Within PBEsol on HSE06 geometries, Si on N's site next to a vacancy of N in β-Si3N4 (P63/m) (charge -1, spin 1/2, on the N site with 3 Si at a mean 1.74 Å and the N site with 3 Si at a mean 1.74 Å, about C1 symmetry, nucleus: N with 3 Si at 1.73 to 1.74 Å, 6.03 Å from the atom with the most spin) (remark: this charge is never the stable one) is found to have a ¹⁴N Fermi contact hyperfine constant of 7.08 MHz, a nitrogen-14 anisotropic hyperfine parameter (A∥ − a)/2 of 0.74 MHz, an e²Qq/h (¹⁴N) of -2.35 MHz and a Voronoi spin population of the atom of 0.016 electrons.
Within r²SCAN on HSE06 geometries, Al on Ga's site next to interstitial N in wurtzite GaN (P63mc) (charge +2, spin 1/2, about C1 symmetry, nucleus: N with 4 Ga at 1.88 to 1.95 Å, 3.84 Å from the atom with the most spin) (remark: in a test radical the isotropic part was over 25% off the all-electron value) is found to have a ¹⁴N Fermi contact hyperfine constant of 7.06 MHz and a nitrogen-14 anisotropic hyperfine parameter (A∥ − a)/2 of 1.81 MHz.